First-principles data

| Formula | System | Theory | Remark | Result |
|---|---|---|---|---|
| reaction Mo((CH3)3CN)2(N(CH3)2)2* → Mo((CH3)3CN)2(CH3NCH2)(N(CH3)2)* + H* on Mo(110) | - | rev-vdW-DF2 | this method puts whole depositions too far uphill | reaction energy E_rxn, non-interacting separate adsorbates -0.90 eV |
| clean (0001) surface of ruthenium | reaction PC4H11O3* + PC4H10O3* → P2C8H19O5* + H2O* at a full inhibitor layer of butylphosphonic acid (bound by BuPO3H2 → PC4H10O3* + ½ H2; 5.7 per nm²), lateral cell area: 1.57 nm² | optB88-vdW//r2SCAN+rVV10 | r2SCAN+rVV10 missed its lab check on layers' densities and losses; other bonds change too; the products may lie far above their lowest places | energy change of reaction, with the products still adsorbed 1.04 eV |
| the reaction Ir(CH2CHCH2)(CO)* → Ir(CH2CHCH2)* + CO* on Ir(211) | - | r2SCAN+rVV10//rev-vdW-DF2 | this method puts whole depositions too far uphill | reaction energy E_rxn, non-interacting separate adsorbates -0.30 eV |
| amorphous SiO2 surface with an OH density of 4.1 nm⁻² | reaction O-[C8H11O2Si]* + Ru(EtCp)2 → O-Ru(EtCp)* + [C8H11O2Si]EtCp (Ru(EtCp)2 = bis(ethylcyclopentadienyl)ruthenium) at a full inhibitor layer of trimethoxy(phenyl)silane (bound by SiPh(OMe)3 + H* → SiC8H11O2* + CH4O; 2.1 per nm²), less one molecule per cell,, lateral cell area: 1.45 nm² | HSE06-D3(BJ)//r2SCAN+rVV10 | not checked against measurements; one patch of a glass that a learned potential made; the reference layer relaxed to a lower form; the slab has a lower form | ΔE_r for forming the adsorbed products from the non-interacting reactants 3.30 eV; reaction energy to the fully separated products, referenced to the separated reactants 3.82 eV |
| pristine Si(100) with tilted dimers in a p(2×2) arrangement | reaction Ge2H6 → GeH3* + GeH3*, lateral cell area: 1.18 nm² | r2SCAN+rVV10 | not checked against measurements; other bonds change too | reaction energy to the adsorbed products relative to the separated reactants (annealed surface) -2.58 eV |